DFT results

Within rev-vdW-DF2//r²SCAN+rVV10, WCl5 adsorbed on bare monoclinic ZrO2(-111) (coverage 0.75 per nm², intact) (remark: not checked against measurements; at best metastable, as a reacted form is lower in r2SCAN+rVV10) is found to have an adsorption energy (negative if bound) of -3.15 eV.

Within DD-r²SCAN, vanadium on the Ga site in indium gallium zinc oxide (space group P2/m, monoclinic) (ordered cation arrangement, net magnetization 1 μB (q = +1), 2 μB (q = 0)) (remark: such values missed their lab check) is found to have a vertical photoionization energy (electron release from charge 0) of 2.57 eV and a vertical emission energy if radiative (hole capture at charge 0) of 1.51 eV.

An N atom (bonded to 3 C) of intact adsorbed NEt3 on Ru(0001), with a quarter layer of O in hcp hollows (2×2) (coverage 0.99 per nm²) was studied in PBEsol ΔSCF on r²SCAN+rVV10 geometries (remark: not checked against measurements), where its core-level N 1s binding-energy shift (relative to N bonded to 3 C in gaseous NEt3, after adding the adsorbate-free surface's work function) equals -0.25 eV.

Within r²SCAN molecular dynamics, one impact of a neutral 6.8 eV Xe atom on adsorbate-free Pt(111) (45° off normal, 0 K slab, initial line of flight 0.44 and 1.89 Å from two outermost-layer Pt atoms) (remark: not checked against measurements; one trajectory, not a mean) is found to have a kinetic energy of the reflected Xe of 3.54 eV, a share of its energy that the reflected Xe keeps of 52.1 %, an exit angle of the reflected Xe (from the normal) of 46 degrees and a scattering angle of the reflected Xe (from its incident direction) of 90 degrees.

the reaction Ir(CH$_2$CHCH$_2$)(CO)* → Ir(CH$_2$CHCH$_2$)* + CO* on Si-terminated IrSi(011) (axes b < a < c) was studied in harmonic transition-state theory on rev-vdW-DF2 (remark: this method missed its lab check on barriers; the barrier may be too low, as DFT didn't follow the whole path), where its log10 of the forward rate constant in s⁻¹ (200 °C) equals 4.0, its log10 of the forward rate constant in s⁻¹ (300 °C) equals 5.6, its log10 of the forward rate constant in s⁻¹ (400 °C) equals 6.7 and its log10 of the backward rate constant in s⁻¹ (300 °C, per site at unit coverages) equals 7.5.

Within RPBE//rev-vdW-DF2, ZnF2 adsorbed on Ir(111) (remark: the same calculation in rev-vdW-DF2 missed its lab check) is found to have an adsorption energy (negative if bound) of -0.70 eV and a formation energy (against Zn(s), HF(g) and H2(g)) of -0.54 eV.

the gas-phase reaction LuCl3 → LuCl2 + Cl was studied in a collision-limit estimate on ωB97M(2)//PBE0-D3(BJ) (remark: not checked against measurements), where its log10 of an upper bound on the high-pressure rate constant in s⁻¹ (200 °C) equals -37.2, its log10 of an upper bound on the high-pressure rate constant in s⁻¹ (300 °C) equals -27.7 and its log10 of an upper bound on the high-pressure rate constant in s⁻¹ (400 °C) equals -21.1.

gaseous GaFBr2 was studied in ωB97M-V//r²SCAN+rVV10 (remark: only r2SCAN+rVV10 has a lab check's verdict), where its dimerisation energy (per dimer, negative if bound) equals -1.64 eV.

interstitial O at the Σ3 (112)[1-10] symmetric tilt grain boundary in fluorite CoSi2 (0.96 solute atoms per nm²) was studied in RPBE (remark: not checked against measurements), where its segregation energy from the same sort of site in bulk CoSi2 (negative if bound) (most stable site) equals -1.29 eV.

Vanadium on the Al site in zincblende aluminium arsenide (charge-neutral, N↑ − N↓ = 2) was studied in PBEsol (partly with r²SCAN force constants) + T-matrix and Boltzmann transport (remark: the same calculation in r2SCAN missed its lab check; leaves out scattering by the defect's spin or reorientation), where its threshold defect concentration (lowering the lattice thermal conductivity at 300 K by 10%) equals 1.5e+19 cm⁻³ and its threshold defect concentration (lowering the lattice thermal conductivity at 300 K by 50%) equals 2.1e+20 cm⁻³.

Within ωB97M-V//ωB97X-D3(BJ), gaseous HfMe(NMe2)2 (name: bis(dimethylamido)(methyl)hafnium) (remark: not checked against measurements) is found to have a vertical ionization energy of 5.77 eV, an adiabatic ionization energy of 5.55 eV, a vertical electron affinity of 0.10 eV, an adiabatic electron affinity of 0.17 eV and an anion vertical detachment energy of 0.26 eV.

Within HSE06 hybrid DFT, a vacancy of Ge next to interstitial F in diamond-cubic Ge (space group Fd-3m) (at the measured lattice, charge -2, spin 1/2, about C1 symmetry, nucleus: Ge with 4 Ge at 2.46 to 2.49 Å, 4.26 Å from the atom with the most spin) (remark: probably depends on the cell's size; sensitive to the k-mesh; the isotropic part lacks core polarization) is found to have an isotropic ⁷³Ge hyperfine coupling a of -11.6 MHz and an axial ⁷³Ge hyperfine coupling b (A∥ = a + 2b) of -1.97 MHz.